Computed values

[hybrid DFT (HSE06)] ScAgIn2 (Fm-3m, cubic): lowest optical-branch frequency at the BZ center (negative for an imaginary mode) = 83.05 cm⁻¹
[PET-OMat-S (machine-learned potential)] LaPdGa2Si (Imm2): lowest optical-branch frequency at the BZ center (negative for an imaginary mode) = 32.98 cm⁻¹
[DFT (r2SCAN)] La3YSb4 (Cmmm, orthorhombic): lowest optical-branch frequency at the BZ center (negative for an imaginary mode) = 60.99 cm⁻¹
[DFT (PBEsol)] KScS2 (P-3m1, trigonal): lowest optical-branch frequency at the BZ center (negative for an imaginary mode) = 97.96 cm⁻¹, mean electronic dielectric constant ε∞ = 5.754, mean long-wavelength refractive index = 2.399, optical anisotropy Δn (ne − no) = -0.419